Crystal; Symmetry; Case; Functional; Remark; Result
cadmoselite (CdSe); -; H(i); r2SCAN+rVV10 with HSE06 band edges; further charges may be stable; "(1+/1-) CTL above the VBM 1.53 eV; (1+/1-) CTL below the CBM 0.05 eV"
Cd2SnSiP4; I-4, #82; As(Si), at the defect's most favorable μ limit; r2SCAN with HSE06 band edges; -; formation energy with the Fermi level at midgap 1.23 eV
AgCuGeSe3; Cc, #9; Ge(Cu); HSE; further charges may be stable; "(1+/0) CTL above the VBM 0.45 eV; (1+/0) CTL below the CBM 0.00 eV"
Ca3CuIrO6; C2/c, #15; -; r²SCAN; -; "energy above the convex hull 38 meV/atom; cohesive energy of the solid 5.27 eV atom⁻¹; density ρ 5.81 g/cm^3; SOC-corrected formation energy -2.160 eV atom⁻¹; cohesive energy with SOC 5.21 eV atom⁻¹"
garnet Y3Al5O12; -; migration of the nickel interstitial, doubly positive, unpaired electrons: 2; RPA+ on HSE06's orbitals; this method missed its lab check; migration barrier in all three dimensions 0.85 eV
SiC; -; Sb migration by the vacancy mechanism, 3C, on Si's site, paired with a vacancy of Si, charge 0, unpaired electrons: 1; HSE; this method missed its lab check; migration barrier in all three dimensions 5.05 eV
defect chalcopyrite CoGa2S4; -; (001) slab, top layer a half layer of Ga, then 2 S, from the bulk band edges; r²SCAN; -; valence band maximum below the vacuum level 6.23 eV
CsCN3O6; P21/c; (001) surface, ending in O (out of NO) over N (out of NO), O, NO, O, CsC, O, N, 2 O, N, O, CsC, O, NO, O, NO, NO and O; r²SCAN; -; surface energy γ 0.15 J/m2